First-principles data

With r²SCAN+D3(BJ), we obtain for a Nb_Si center in CdI2-type SiS2 (6.25% Nb doping) a cell parameter a of 3.299 Å, a c-axis length of 5.851 Å, an average nearest-neighbor distance at the 6-coordinate dopant site of 2.457 Å and a change in cell volume per atom of 1.418 %.
Calculations on a (11-20)-oriented FeIr2Pd surface (R3m, #160) (8.1 Å thick) with SOGGA yield a computed band gap of 0.00 eV.
Calculations on a (001)-oriented ZnO surface (Pnma, #62) (7.8 Å thick) with DFT-PBEsol yield an IP of 5.35 eV. As measured, ZnO (P63mc) has an ionisation energy of 7.47 eV (valence band maximum relative to vacuum).
Calculations on Sc2Ge (P4/nmm, #129) with DFT-HSE06 (remark: doubtful: it includes the strain energy of another functional's geometry) yield a heat of formation of -0.79 eV per atom.
Calculations on Ta2MoN3 (P-6m2, #187) with mBEEF yield a density of states N(E) averaged over approximately E_F ± 0.4 eV of 0.328 states/eV per atom.
With DFT-PBEsol, we obtain for a Cs_Rb center in Rb2HfF6 (P-3m1, #164) (1 of 6 replaced) a cell parameter a of 6.123 Å, a c-axis length of 4.824 Å, an average nearest-neighbor distance at the 12-coordinate dopant site of 3.103 Å and a change in cell volume per atom of 2.358 %.
With r²SCAN+rVV10, we obtain for a two-dimensional structure of rhombohedral Bi2Te3 (R-3m, #166) (3L) an IP of 5.23 eV. Measurements on Bi2Te3 (R-3m) find an ionisation energy of 5.3 eV (photoemission threshold).
Calculations on BaMg2PtSi (I4mm) with DFT-r2SCAN yield a cell parameter a of 4.572 Å and a c-axis length of 11.21 Å.
With rev-vdW-DF2, we obtain for a (100)-oriented WPd3 surface (Pmmn, #59) (6.8 Å thick) (remark: doubtful: it includes the strain energy of another functional's geometry) a surface energy of 2.27 J/m2.
With HSE06@PBE, we obtain for a neutral S_i center in HfSSe (P3m1, #156) (45-atom simulation cell) a computed maximum gap around the Fermi energy of 1.111 eV and a computed highest occupied to lowest unoccupied eigenvalue gap of 1.111 eV.
Calculations on a two-dimensional structure of HfTaS2Se2 (Cm, #8) (1-layer slab) with HSE06+D3(BJ) (remark: doubtful) yield a vacuum work function of 4.91 eV.
With DFT-r2SCAN, we obtain for Zn2HgS3 (Cmc2_1, #36) a bulk modulus B of 71 GPa.
With r²SCAN-L, we obtain for Pt5Pd (P4/mmm, #123) a density of states N(E) averaged over approximately E_F ± 0.2 eV of 1.874 states/eV per atom.
With DFT-r2SCAN, we obtain for a (100) surface slab of Au8Ag3 (film thickness ~13 Å, {510}-oriented with respect to the parent cubic axes, Hg in place of the outermost Au) a density of states N(E) averaged over approximately E_F ± 0.2 eV of 0.258 states/eV per atom.
Calculations on the (11-20) surface of SrBi2O6 (P-31m) (11.2 Å film) with DFT-r2SCAN yield a surface energy of 1.07 J/m2.
Calculations on Ag3Sb (P6_3/mmc, #194) with DFT-r2SCAN yield a heat of formation of 0.04 eV per atom. When Ag3Sb (phase not stated) is measured, the formation enthalpy is -23 kJ/mol (298 K).
With DFT-PBEsol, we obtain for BaMnS2O8 (R-3) a highest spin moment of any atom of 4.362 μ_B.
Calculations on a neutral Ni-on-Al antisite (next to 6 Al, 4 Cu and 4 Ni) in CoNi2CuAl4 (P4mm) (32-atom cell, from the pure elements) with PET-OMat-S (machine-learned potential) yield a ΔE_f of 0.54 eV.
With DFT-HSE06, we obtain for Nb4CoNi5Al2 (Amm2, #38) a heat of formation of -0.22 eV per atom.
Calculations on a vanadium substitutional on Cu in Cu2ZnSnS4 (I-42m, #121) (1 of 8 replaced) with BEEF-vdW (remark: doubtful: the moment doesn't fit the electron count, so bands are partly filled on this k-mesh) yield a cell spin magnetic moment of 2.933 μ_B and a highest spin moment of any atom of 2.296 μ_B.
With DFT-r2SCAN, we obtain for a neutral O_i center in TaAu2Cu (P4/mmm, #123) (32-atom supercell, elemental reference states) a ΔE_f of -1.99 eV.
Calculations on KAlSeTe (I2_12_12_1, #24) with DFT-PBEsol yield a mean clamped-ion dielectric constant of 5.249 and a directionally averaged long-wavelength refractive index of 2.291.
With DFT-PBEsol, we obtain for HfNbCrN3 (C2/m, #12) (remark: not the ground state) a computed band gap of 0.00 eV.
Calculations on a neutral V_Bi center (site 3 of 3) in LaBi3Fe4O12 (Pm, #6) (40-atom simulation cell) with SOGGA (remark: doubtful: the moment doesn't fit the electron count, so bands are partly filled on this k-mesh) yield a cell spin magnetic moment of 29.83 μ_B and a highest spin moment of any atom of 3.234 μ_B.